Crystal, Symmetry, Case, Method, Shortest center-to-vertex distance in the Ca coordination polyhedron [angstrom], Longest Ca–neighbour distance in the first coordination sphere [angstrom]
CaGaSiH, "P3m1, trigonal", "+3% biaxial strain parallel to (0001), zero out-of-plane strain", GGA-PBEsol, 2.429, 2.429